We ran r²SCAN on an O atom (bonded to 3 In; 3.04 Å from the defect) at an O vacancy holding one H (charge -1; as H on metal; the missing O was bonded to 2 In and 1 Ga; nearest metals In at 1.8 Å, Ga at 2.1 Å, In at 2.4 Å, In at 3.5 Å and Ga at 3.5 Å) in amorphous InGaZnO4 generated with a cooling rate of 270 K/ps (remark: such values missed their lab check; a learned potential made the glass; it may ionize in a larger cell; metals trap two of the electrons, and in HSE06 such forms are almost never as stable as charge +1) and found that its quadrupole coupling C_Q of ¹⁷O is 4.74 MHz and its field-gradient asymmetry η is 0.40.

We ran r2SCAN+rVV10 on the reaction In* + F* + CH4(g) → In(CH3)* + HF(g) at a top In atom (originally bonded to 6 F) on (01-12)-oriented InF3 surface (1.17 nm² cell) (remark: not checked against measurements) and found that its reaction energy of the ligand's uptake is 1.69 eV.

When antipolar orthorhombic (Pbca) ZrO2 with La on 12.5% of the cation sites, Si on 6.25% of the cation sites and compensating vacancies on 3.12% of the O sites (stress-free, one quasi-random Zr26La4Si2O62 cell) is calculated with HSE06 on r2SCAN+rVV10 geometries (remark: not checked against measurements), the calculated band gap (counting any defect levels) is 5.20 eV.

When amorphous SiO2 with OH (rearranged, 0.7 HF adsorbed per nm²) (1.45 nm² cell) is calculated with r2SCAN+rVV10 (remark: a rebuilt layer, which a real surface needn't reach; from a provisional projection; one patch of a glass that a learned potential made), the mean H-O ICOHP (added H bonded to 1 O) is -9.27 eV and the mean H-O bond order ICOBI (added H bonded to 1 O) is 0.76.

We ran HSE on a substitutional Si impurity at the S site in 3R-MoS2 (on the 3a site with 3 Mo neighbours at a mean 2.40 Å) (remark: a lower state may be missing; a charge may not be stable) and found that its transition level above valence band (-1/-2) is 1.04 eV and its transition level below conduction band (-1/-2) is 0.30 eV.

When chlorine substituting for oxygen in amorphous indium gallium zinc oxide (In:Ga:Zn = 1:3:6) (at an O site originally bonded to Ga at 1.82 Å, Zn at 1.87 Å, Zn at 1.94 Å) is calculated with r²SCAN (remark: a learned potential made the glass; not checked against measurements; one site in one model), the reaction energy of filling the O vacancy (negative if favourable) (from ½Cl2, charge 0 when empty and +1 when filled, Fermi level at the conduction band minimum) is -1.37 eV and the reaction energy of filling the O vacancy (negative if favourable) (from ½Cl2, charge +2 when empty and +1 when filled, Fermi level at the conduction band minimum) is -2.04 eV.

We ran CCSD(T)//ωB97X-D3(BJ) on gaseous AlMe(iPr) (name: isopropyl(methyl)aluminium) (remark: not checked against measurements) and found that its vertical ionization energy is 6.81 eV, its vertical electron affinity is 0.76 eV, its adiabatic electron affinity is 1.07 eV and its anion vertical detachment energy is 1.28 eV.

We ran r2SCAN + T-matrix and Boltzmann transport on the O vacancy in bixbyite In2O3 (neutral, 1e20 defects/cm³) (remark: this method missed its lab check; a lower structure may have been missed; this charge state may not be the stable one) and found that its mean phonon-defect scattering rate (0.5 THz) is 0.091 ns⁻¹, its mean phonon-defect scattering rate (1 THz) is 1.9 ns⁻¹, its mean phonon-defect scattering rate (1.5 THz) is 21 ns⁻¹, its mean phonon-defect scattering rate (2 THz) is 150 ns⁻¹, its mean phonon-defect scattering rate (3 THz) is 73 ns⁻¹ and its mean phonon-defect scattering rate (4 THz) is 58 ns⁻¹.

When gaseous CH3CH(CH3)NCHCHNH (10 Pa in 100 Pa of N2) is calculated with unimolecular rate theory on PBE0-D3(BJ) (remark: the same calculation in ωB97M-V missed its lab check on main-group rates; faster routes may be missing), the log10 of an upper bound on the total one-step unimolecular decomposition rate in s⁻¹ (100 °C) is -20.0, the log10 of an upper bound on the total one-step unimolecular decomposition rate in s⁻¹ (200 °C) is -11.7, the log10 of an upper bound on the total one-step unimolecular decomposition rate in s⁻¹ (300 °C) is -6.3, the log10 of an upper bound on the total one-step unimolecular decomposition rate in s⁻¹ (400 °C) is -2.5 and the temperature at which an upper bound on the total one-step unimolecular decomposition rate reaches 0.01 s⁻¹ is 415 °C.

We ran rev-vdW-DF2 on the reaction N2H4* → 2 NH2* on Ru(0001) precovered with 5.9 NH per nm² (1.02 nm² cell) and found that its N-N distance in the transition state (breaking bond) is 1.86 Å, its magnitude of the transition state's imaginary frequency (rigid slab) is 401 cm-1, its net Bader charge on the adsorbate in the transition state is -0.14 e and its zero-point correction to the forward barrier is -0.09 eV.

We ran GGA-PBEsol on rutile TiO2 ((101) film strained 25% of the way to the lattice of SnO2, space group P1, the ideal rutile cell's axes) (remark: not checked against measurements; its symmetry isn't settled) and found that its lattice constant a is 4.634 Å, its lattice constant b is 4.637 Å, its lattice constant c is 2.933 Å, its volume per formula unit is 31.51 Å³ and its largest deviation of a cell angle from 90° is 1.0 degrees.

We ran HSE on a substitutional Rh impurity at the Al site in α-Al2O3 [R-3c] (in its lowest form at each charge) (remark: not checked against measurements) and found that its relaxation volume (charge +1, Fermi level at the valence band top) is 5.2 Å³ and its relaxation volume (charge +1, Fermi level at the conduction band bottom) is 13.4 Å³.

When gaseous GaF2(OCH3) is calculated with r2SCAN+rVV10, the dimerisation energy (per dimer, negative if bound) is -2.56 eV.

When a freestanding 0.21-nm-thick (111)-oriented thin film of Cu [Fm-3m] (1 atomic layer) is calculated with r²SCAN (remark: this method missed its lab check on elements' work functions), the work function is 4.90 eV.

We ran rev-vdW-DF2 on SiIOC(CH3)(CHC(CH3)(O)) adsorbed on Si-terminated NiSi2(111) and found that its shortest bond from adsorbate O to surface Si is 1.70 Å, its shortest bond from adsorbate C to surface Si is 2.02 Å, its shortest bond from adsorbate Si to surface Ni is 2.37 Å, its shortest bond from adsorbate Si to surface Si is 2.39 Å, its longest C-C bond length within the adsorbate is 1.53 Å and its longest C-O bond length within the adsorbate is 1.45 Å.

We ran PBEsol on HSE06 geometries on P on Ge's site next to a vacancy of Si in zinc-blende SiGe [F-43m] (an ordered alloy, charge -2, spin 1/2, about Cs symmetry, nucleus: Si with 4 Ge at 2.40 to 2.44 Å, 4.44 Å from the atom with the most spin, mean of 2 alike) (remark: rough, as it's sensitive to the k-mesh; the isotropic part lacks core polarization) and found that its isotropic ²⁹Si hyperfine coupling a is -7.74 MHz and its axial ²⁹Si hyperfine coupling b (A∥ = a + 2b) is -1.79 MHz.